First-principles data

According to r²SCAN molecular dynamics, one impact of a neutral 25 eV Ar atom on m-HfO$_2$($\bar{1}$11) fluorinated to 18.3 F atoms/nm² (incidence angle 30° to the normal, impact parameters 1.02 Å (F, 1.2 Å above the top) and 1.97 Å (F, 1.0 Å above the top), 0 K, depth zero at the highest host atom, positive inward, negative outward) (remark: one trajectory, not a mean) has a projectile depth after 33.1 fs of -2.07 Å, a projectile depth after 43.4 fs of -1.72 Å, a projectile depth after 79.5 fs of -2.34 Å, a projectile depth after 95.4 fs of -2.85 Å, a projectile depth after 112 fs of -3.42 Å and a projectile depth after 145.5 fs of -4.65 Å.
According to r²SCAN molecular dynamics, one impact of a neutral 50 eV Ar atom on α-quartz SiO$_2$(0001) bearing 9.7 nm⁻² geminal silanols, OH-to-F exchanged at 9.7 nm⁻² (perpendicular incidence, path 1.19 Å from F lying 1.3 Å above the top and 1.39 Å from Si lying at the top itself, slab temperature 0 K, depths referenced to the highest host atom, positive downward) (remark: one trajectory, not a mean) has a projectile depth after 378.8 fs of -3.25 Å.